Calculated properties

[r2SCANh] Pb4CdTe5 (C2/m): computed direct band gap = 1.646 eV
[M11-L] B5PAs2Sb2 (I-4m2): hole conductivity effective mass (directional harmonic mean) = 0.237 m_e
[WC] ScInO3 (P63/mmc): average electron effective mass = 0.29 m_e
[MACE-MPA-0 (machine-learned potential)] Hf2Pt3Ni3 (Pmmm): average volume per atom = 14.7 Å^3/atom